In2Sc2YN5 in #8 (under biaxial strain of +1.5% in the (001) plane) was studied in MACE-MPA-0 (machine-learned potential), where its E_strain equals 5.695 meV/atom and its direction-averaged in-plane stress σip (positive for tension) equals 4.617 GPa.
Within r²SCAN, δ-SnAu in #194 is found to have a bulk resistivity at room temperature of 11.9 μΩ·cm. When SnAu (P63/mmc) is measured, the resistivity is 8 μΩ cm (298 K).
Within rev-vdW-DF2, Ta3C2 in #166 is found to have an average DOS within approximately ±0.2 eV of the Fermi level of 0.287 states/eV per atom.
Within HSE, Nb4ZnGeC2 in P-6m2 (on the lattice of Nb4AlGeC2) is found to have a calculated Eg of 0.00 eV.